DFT results

* missing oxygen atom in amorphous Ga-Sn-Zn oxide with Ga, Sn and Zn in the atomic ratio 1:2:4, mean over sites: HISS (remark: a learned potential made the glass; leaves out levels buried in the valence band, so may be too shallow; some of its traps are shallow in r2SCAN, and may ionise in a larger cell) filled Kohn-Sham defect level relative to the conduction band minimum (charge 0) -1.84 eV